First-principles data

DFT-PBEsol gives WGeO4 (P4/mmm) a volume per atom of 10 A^3/atom.

DFT-PBEsol gives Ga4Al2AsSb5 (C2) ((001) in-plane biaxial strain of +0.5%) a theoretical bandgap energy of 0.4 eV.

SCAN gives Ir5Al6 (Immm) an electronic density of states near the Fermi level (within about 0.4 eV) of 0.246 states/eV per atom.

HSE06+D3 gives O (Cmcm) a theoretical bandgap energy of 2.3 eV.

DFT-PBEsol predicts that Fe6Co (R-3m) has an electronic density of states near the Fermi level (within about 0.2 eV) of 0.833 states/eV per atom, a near-EF spin polarization of 34.56 %, a maximum local spin moment of 2.443 Bohr magnetons, an E_MAE (easy axis > 0) of 0.003 meV atom⁻¹, a Ku of 0.042 MJ/m³ and an orbital magnetic moment of the most magnetic element of 0.047 Bohr magnetons.

DFT-PBEsol predicts that TiFe2Sn (P4/mmm) (on the lattice of TiFe2Al) has a magnetization M of 0.0 Bohr magnetons per atom.

DFT-PBEsol predicts that MnLi2SiTe4 (I-42m) has a formation energy per atom of -0.3 eV/atom.

optB88-vdW predicts that Ru2AgNiAl4 (P4mm) has an electronic density of states near the Fermi level (within about 0.2 eV) of 0.486 states/eV per atom.

r²SCAN+rVV10 gives Nb2VSnSe8 (P3m1) a magnetization M of 0.1 Bohr magnetons per atom.

DFT (LDA) gives MgIn2SiN4 (I-42m) ((001) in-plane biaxial strain of +2.4%) a theoretical min. direct gap of 1.638 eV.

DFT-r2SCAN gives In4AlN3As2 (Cm) (uniaxial strain ε = +1% along [010]) a volume per atom of 19 A^3/atom.

DFT-r2SCAN gives orthorhombic ZnSiN2 (Pna2_1) (+3.6% [100]/[010] shear strain) a median of the optical transition energies of 9.487 eV, a total energy per atom referenced to zero strain of 5.653 meV atom⁻¹ and a shearing stress (τ) of 4.883 GPa.

DFT-r2SCAN predicts that Na2CdSiSeS3 (Cmm2) has a volume per atom of 22 A^3/atom.

DFT-PBEsol predicts that Cd2HgSe3 (Imm2) has a formation energy per atom of -0.4 eV/atom.

PET-MAD-S 1.6 (machine-learned potential) gives TaW7 (Cmmm) (remark: without LO-TO splitting) an ω_max(Γ) of 199 cm⁻¹.

r²SCAN-L predicts that Sn3GeSi10 (R3m) (remark: doubtful: it includes the strain energy of another functional's geometry) has a formation energy per atom of 0.1 eV/atom.

DFT-r2SCAN gives D0a MoNi3 ((001) in-plane biaxial strain of +2.4%) a longest Mo bond length in the first coordination shell of 2.610 Å and a perpendicular strain ε⊥ along the (001) normal of -1.892 %.

DFT-r2SCAN predicts that CrNb2CN2 (I4/mmm) has a formation energy per atom of -0.8 eV/atom.

DFT-r2SCAN predicts that CaFeRhP2 (F222) (F222 ordering) has an electronic density of states near the Fermi level (within about 0.4 eV) of 0.451 states/eV per atom and a total-energy difference E − E(ordered I-4m2) of -28.31 meV atom⁻¹.

DFT-r2SCAN gives HfTiW2Si2 (Amm2) a formation energy per atom of -0.2 eV/atom.

MACE-MPA-0 (machine-learned potential) gives antiperovskite Ba3SnO (Pm-3m) (uniaxial strain ε = +1.5% along [001]) (remark: without LO-TO splitting) an ω_max(Γ) of 134 cm⁻¹.

MS-PBEl gives Cu3Bi (Pmmn) an electronic density of states near the Fermi level (within about 0.2 eV) of 0.370 states/eV per atom.

WC predicts that In3NAs2 (Imm2) has a volume per atom of 24 A^3/atom.

DFT-HSE06 predicts that NaGaGeO4 (I-4) (remark: doubtful: it includes the strain energy of another functional's geometry) has a formation energy per atom of -1.9 eV/atom.